Compound  Case  Method  Remark  Energy change on desorption of the etch product [eV]
bare wz-ZnO(10-10)  reaction ZnCl2(NMe3)2* + 2 H* (on O) → Zn vacancy holding 2 H + ZnCl2(NMe3)2(g) at a top Zn atom (originally bonded to 3 O), 1.34 nm² cell  rev-vdW-DF2//r2SCAN+rVV10  not checked against measurements; a state may be metastable  2.29
MgCl2(10-14) slab  reaction MgI* + Cl* → Mg vacancy + MgClI(g) at a top Mg atom (originally bonded to 5 Cl), 1.56 nm² cell  HSE06-D3(BJ)//r2SCAN+rVV10  not checked against measurements  3.40